{"formula": "akimotoite (MgSiO3)", "case": "-1.5% strain applied along the [1-100] axis", "xc": "AK13", "electron band mass [m_e]": 0.47}
{"formula": "CaIn2GeO6", "sg": "R-3, no. 148", "xc": "r2SCAN meta-GGA", "electron band mass [m_e]": 0.33}